compound & space group & case & lab value & functional & remark & result \\
\hline
HfZr$_3$Si$_2$C$_6$ & P3m1, trigonal & - & - & rMS-RPBEl & - & directionally averaged hole effective mass (harmonic mean) 0.592 m₀ \\
C$_5$H$_{10}$CdN$_4$O$_4$S$_2$ & P2$_1$2$_1$2$_1$, orthorhombic & - & - & PBEsol+D3(BJ) & doubtful & directionally averaged hole effective mass (harmonic mean) 6.088 m₀ \\
Sr$_2$Bi$_2$O$_7$ & C2/m, monoclinic & keeping the Sr$_2$V$_2$O$_7$ lattice & - & r2SCAN & - & directionally averaged hole effective mass (harmonic mean) 0.708 m₀ \\
cubic double perovskite Sr$_2$AlNbO$_6$ & - & +1.5% biaxial strain parallel to (111) & - & PBEsol & doubtful: the result may have an error that comes from the set-up or the analysis & directionally averaged hole effective mass (harmonic mean) 1.218 m₀ \\
La4Ti3O12 & R-3 & +1.8% shear strain between [11-20] and [1-100] & - & PBEsol & - & directionally averaged hole effective mass (harmonic mean) 1.241 m₀; E$_{strained}$ − E$_{unstrained}$ 1.113 meV atom⁻¹; shear stress 1.639 GPa \\
rhombohedral Bi$_2$Te$_3$ & - & +2.4% axial strain along [0001] at fixed cross-section & unstrained Bi2Te3 (R-3m): hole mass 0.2 m_e (300 K) & rVV10 & - & directionally averaged hole effective mass (harmonic mean) 0.128 m₀; E$_{strained}$ − E$_{unstrained}$ 2.520 meV atom⁻¹; uniaxial stress (tension positive) 0.872 GPa \\
BaSn$_2$Te$_3$ & P$\bar{3}$m1, trigonal & P3m1 ordering, 33% unlike pairs & - & GLLB-SC & - & directionally averaged hole effective mass (harmonic mean) 0.238 m₀ \\
AsCl5 & P63/mmc & - & - & LDA & - & directionally averaged hole effective mass (harmonic mean) 2.709 m₀ \\
TlICl$_6$ & R$\bar{3}$m, rhombohedral & - & - & PBEsol & - & directionally averaged hole effective mass (harmonic mean) 2.027 m₀ \\
ZrTi3S8 & R-3m & - & - & r²SCAN+D3(BJ) & - & directionally averaged hole effective mass (harmonic mean) 0.263 m₀; isotropic shear modulus μ (Hill approximation) 20.64 GPa; Young's modulus (Voigt–Reuss–Hill average) 52.91 GPa; C11 149.0 GPa; C12 30.23 GPa \\
ScInS$_2$ & P6$_3$/mmc, hexagonal & -0.5% biaxial strain parallel to (10$\bar{1}$0) & - & PBEsol & doubtful: the gap is so narrow that the bands may be inverted & directionally averaged hole effective mass (harmonic mean) 0.249 m₀ \\
LiNb3O8 & P21/c & - & - & HSE06 & doubtful & directionally averaged hole effective mass (harmonic mean) 2.237 m₀ \\
Li2TlGaSe4 & I-42m & - & - & r2SCAN & - & directionally averaged hole effective mass (harmonic mean) 0.405 m₀ \\
Rb$_5$CuO$_2$Te & P4/mmm, tetragonal & - & - & r2SCAN & doubtful & directionally averaged hole effective mass (harmonic mean) 2.912 m₀ \\
Cs2MnF4 & I4/mmm & - & - & r²SCAN+rVV10 & not the ground state & directionally averaged hole effective mass (harmonic mean) 1.255 m₀; maximum spin magnetic moment on a single atom 4.400 Bohr magnetons \\
K$_2$TlNbO$_4$ & I$\bar{4}$2m, tetragonal & - & - & r2SCAN & doubtful & directionally averaged hole effective mass (harmonic mean) 1.616 m₀ \\